formula & case & theory & remark & result \\
\hline
reaction Al(C2H5)2(acac)* → Al(C2H5)2* + acac* on Al/Cu-terminated θ-CuAl2(101) & acac: acetylacetonate & rev-vdW-DF2 & this method missed its lab check; the barrier may be far too high, as the path may not begin at the reactant's lowest pose; DFT didn't follow the whole path & activation barrier from the adsorbed reactant 0.76 eV; energy of the transition state relative to the gas-phase reactant -0.47 eV \\
reaction IrO(hfac)* → Ir(hfac)* + O* on Ir(100) & hfac: hexafluoroacetylacetonate & rev-vdW-DF2 & this method missed its lab check; the barrier may be far too high, as the path may not begin at the reactant's lowest pose & activation barrier from the adsorbed reactant 0.75 eV \\
CC(O)CHCO* → OCCHCO* + C* on Rh(100) & - & r2SCAN+rVV10//rev-vdW-DF2 & the same calculation in rev-vdW-DF2 missed its lab check & activation barrier from the adsorbed reactant 0.82 eV \\
reaction RuCp2* → Ru(Cp)* + (Cp)* on Ru(10-15) precovered with 11.8 H per nm² & 1.69 nm² cell & rev-vdW-DF2 & this method missed its lab check on clean surfaces' barriers; an adsorbate's ring lies on the surface, and has nearly left its metal & activation barrier from the adsorbed reactant 0.14 eV \\